- LaLuAl2O6 [R32]: PBEsol ΔE_f -3.43 eV/atom
- monoclinic H₈NbSb [No. 12]: r²SCAN (remark: doubtful: it includes the strain energy of another functional's geometry) ΔE_f 0.59 eV/atom
- trigonal gallium aluminum nitride (GaAl₅N₆) [No. 156]: AM05 (remark: doubtful: it includes the strain energy of another functional's geometry) ΔE_f -1.34 eV/atom
- monoclinic bismuth scandium aluminum oxide (BiScAl₂O₆) [No. 14]: PW91 (remark: doubtful: it includes the strain energy of another functional's geometry) ΔE_f -2.58 eV/atom
- InS [I4/mcm]: rSCAN (remark: doubtful: it includes the strain energy of another functional's geometry) ΔE_f -0.56 eV/atom; vs experiment: InS (Pnnm): formation enthalpy = -138.1 kJ/mol (298.15 K)
- hafnium zirconium bismuth bromide (HfZrBi₂Br₂), two-dimensional crystal: MS2 (remark: doubtful: it includes the strain energy of another functional's geometry) ΔE_f -0.60 eV/atom
- trigonal AlBP₂ [No. 156]: r²SCAN+D3(BJ) (remark: doubtful: it includes the strain energy of another functional's geometry) ΔE_f -0.29 eV/atom
- ScCu2GaO4 [P-3m1]: WC ΔE_f -1.96 eV/atom